Calculated properties

Q: What does r²SCAN+rVV10 give for TlIrH2Cl8 [P-1, No. 2]?
A: The density of states effective mass for electrons is 7.0 mₑ, the effective conduction band density of states (300 K) is 4.7e+20 cm⁻³, the splitting between the lowest and second-lowest conduction bands is 1.06 eV, the mh* is 3.6 mₑ, the DOS effective mass m*_DOS (holes) is 5.6 mₑ and the effective density of states in the valence band at room temperature is 3.3e+20 cm⁻³.

Task: estimate the r²SCAN+rVV10 result for AlSCl7 [Pc, No. 7].
Answer: density of states effective mass for electrons 16 mₑ, effective conduction band density of states (300 K) 1.7e+21 cm⁻³, splitting between the lowest and second-lowest conduction bands 0.00 eV, mh* 5.7 mₑ, DOS effective mass m*_DOS (holes) 8.4 mₑ and effective density of states in the valence band at room temperature 6.1e+20 cm⁻³

Task: estimate the r2SCAN meta-GGA result for Pm2O3 [Ia-3].
Answer: density of states effective mass for electrons 0.54 mₑ, effective conduction band density of states (300 K) 1e+19 cm⁻³, splitting between the lowest and second-lowest conduction bands 0.47 eV, mh* 6.0 mₑ, DOS effective mass m*_DOS (holes) 14 mₑ and effective density of states in the valence band at room temperature 1.3e+21 cm⁻³

Q: What does r2SCAN meta-GGA give for MgTi2O2(PO4)2 [Fdd2]?
A: The density of states effective mass for electrons is 18 mₑ, the effective conduction band density of states (300 K) is 2e+21 cm⁻³, the splitting between the lowest and second-lowest conduction bands is 0.00 eV, the mh* is 3.6 mₑ, the DOS effective mass m*_DOS (holes) is 8.5 mₑ and the effective density of states in the valence band at room temperature is 6.3e+20 cm⁻³.

Q: What does r²SCAN+U give for NbVO4 [C2, No. 5]?
A: The density of states effective mass for electrons is 1.2 mₑ, the effective conduction band density of states (300 K) is 3.1e+19 cm⁻³, the energy offset of the next same-spin conduction band is 0.81 eV, the energy of the opposite-spin conduction band minimum above the CBM is 0.03 eV, the mh* is 1.2 mₑ and the DOS effective mass m*_DOS (holes) is 0.95 mₑ.

Q: What does r2SCAN meta-GGA give for TiCoBeGa [F-43m]?
A: The density of states effective mass for electrons is 5.1 mₑ, the effective conduction band density of states (300 K) is 2.9e+20 cm⁻³, the splitting between the lowest and second-lowest conduction bands is 1.03 eV, the mh* is 1.1 mₑ, the DOS effective mass m*_DOS (holes) is 5.0 mₑ and the effective density of states in the valence band at room temperature is 2.8e+20 cm⁻³.

Task: estimate the r2SCAN meta-GGA result for BaMgIrO6 [P312, No. 149].
Answer: density of states effective mass for electrons 9.0 mₑ, effective conduction band density of states (300 K) 6.8e+20 cm⁻³, energy offset of the next same-spin conduction band 0.07 eV, mh* 3.6 mₑ, DOS effective mass m*_DOS (holes) 3.2 mₑ and effective density of states in the valence band at room temperature 1.4e+20 cm⁻³

Q: What does r²SCAN+rVV10 give for InGaZrBr6 [P-31c, No. 163]?
A: The density of states effective mass for electrons is 5.6 mₑ, the effective conduction band density of states (300 K) is 3.3e+20 cm⁻³, the splitting between the lowest and second-lowest conduction bands is 0.00 eV, the mh* is 1.0 mₑ, the DOS effective mass m*_DOS (holes) is 1.3 mₑ and the effective density of states in the valence band at room temperature is 3.6e+19 cm⁻³.

Task: estimate the r2SCAN meta-GGA result for SrAg2CuF6 [P2_1/c, No. 14].
Answer: density of states effective mass for electrons 11 mₑ, effective conduction band density of states (300 K) 8.7e+20 cm⁻³, energy offset of the next same-spin conduction band 0.00 eV, energy of the opposite-spin conduction band minimum above the CBM 0.69 eV, mh* 16 mₑ and DOS effective mass m*_DOS (holes) 9.6 mₑ

Task: estimate the r²SCAN+U result for PaV3O6 [R3].
Answer: density of states effective mass for electrons 3.1 mₑ, effective conduction band density of states (300 K) 1.4e+20 cm⁻³, energy offset of the next same-spin conduction band 0.57 eV, energy of the opposite-spin conduction band minimum above the CBM 0.61 eV, mh* 7.1 mₑ and DOS effective mass m*_DOS (holes) 6.6 mₑ

Task: estimate the r2SCAN meta-GGA result for K4CaNp3O12 [Im-3m, No. 229].
Answer: density of states effective mass for electrons 5.3 mₑ, effective conduction band density of states (300 K) 3.1e+20 cm⁻³, energy offset of the next same-spin conduction band 0.00 eV, DOS effective mass m*_DOS (holes) 50 mₑ, effective density of states in the valence band at room temperature 8.8e+21 cm⁻³ and energy offset ΔE to the next same-spin valence band 0.00 eV

Task: estimate the r2SCAN meta-GGA result for pyrochlore Yb2Ti2O7.
Answer: density of states effective mass for electrons 7.4 mₑ, effective conduction band density of states (300 K) 5.1e+20 cm⁻³, energy offset of the next same-spin conduction band 0.00 eV, energy of the opposite-spin conduction band minimum above the CBM 2.29 eV, mh* 2.6 mₑ and DOS effective mass m*_DOS (holes) 3.2 mₑ